Computed values

Q: What does r²SCAN (on a learned potential's structures, which DFT didn't relax again where its forces were small, with any size correction from that potential's own relaxations) give for sodium tetrathioantimonate (Na3SbS4) (I-42m, #121) (ion: Na, by: vacancy, directions: 1)?
A: The Em(V_Na) is 0.10 eV.

Q: What does HSE06 give for HfGeTe (P4/nmm, #129)?
A: The theoretical Eg is 0.0 eV.

Task: estimate the PBE+U result for Co2CrF6 (P42/mnm, #136).
Answer: magnetization M 0.0 μB/atom

Task: estimate the r²SCAN result for Ta3C2P (P63/mmc, #194).
Answer: magnetization M 0.0 μB/atom

Task: estimate the HSE06 result for Re3SiAs6 (Fmm2, #42).
Answer: theoretical smallest valence-to-conduction band separation at the same k-point 1.61 eV

Task: estimate the r²SCAN result for cesium metazirconate (Cs2ZrO3) (Cmcm, #63).
Answer: mass density 5.15 g/cc, E_compound − E_competing phases -79 meV/atom and atomization energy per atom 5.26 eV atom⁻¹
When it is measured, the density is 5.2 g/cm³ (orthorhombic, theoretical (X-ray) density).

Q: What does r²SCAN give for RaTi2OTe2 (P4/mmm, #123)?
A: The average volume per atom is 24 Å3/atom.

Q: What does GLLB-SC give for Cs2Sn4Se9 (C2)?
A: The theoretical Eg,dir − Eg (GLLB-SC) is 0.00 eV.